DFT results

[HSE06] hexagonal RbKHgSb (P6_3mc, hexagonal) (remark: doubtful: it includes the strain energy of another functional's geometry): energy relative to the P-6m2 structure = 1.01 meV/atom
[HSE06] tetragonal SrAuBi (P4/nmm, tetragonal) (remark: doubtful: it includes the strain energy of another functional's geometry): energy relative to the P-6m2 structure = 75.94 meV/atom
[PBEsol] cubic TaS2 (Pa-3, cubic) (remark: doubtful: it includes the strain energy of another functional's geometry): energy relative to the P-6m2 structure = 438.3 meV/atom